- Ru3Cr (Imm2, no. 44), (100)-oriented surface, film 6.7 angstroms in thickness: r2SCAN (remark: doubtful: the cells may be in different spin or electronic states, so their differences needn't come from the stated change) distance between the film's outermost nuclei 5.643 Å, shortest distance between two atoms 2.522 Å
- laurionite-type HPbOI, (010)-oriented surface, film 6.3 angstroms in thickness: HSE06 distance between the film's outermost nuclei 5.488 Å, shortest distance between two atoms 0.963 Å
- beta-lithium aluminum hydride, (001)-oriented surface, film 13.0 angstroms in thickness: HSE06 distance between the film's outermost nuclei 12.08 Å, shortest distance between two atoms 1.628 Å
- H2InPO5 (P-1, no. 2), (100)-oriented surface, film 10.4 angstroms in thickness: HSE06 distance between the film's outermost nuclei 9.383 Å, shortest distance between two atoms 0.980 Å
- PtCs2H4 (P42/mnm, no. 136), (100)-oriented surface, film 12.2 angstroms in thickness: HSE06 distance between the film's outermost nuclei 11.29 Å, shortest distance between two atoms 1.639 Å
- PdCa2H4 (I4/mmm, no. 139), (100)-oriented surface, film 8.8 angstroms in thickness: r2SCAN distance between the film's outermost nuclei 7.957 Å, shortest distance between two atoms 1.646 Å
- YHOSe (P21/m, no. 11), (010)-oriented surface, film 17.8 angstroms in thickness: HSE06 distance between the film's outermost nuclei 17.47 Å, shortest distance between two atoms 0.960 Å
- LuTeH (P-6m2, no. 187), (11-20)-oriented surface, film 3.9 angstroms in thickness: HSE06 distance between the film's outermost nuclei 2.968 Å, shortest distance between two atoms 2.082 Å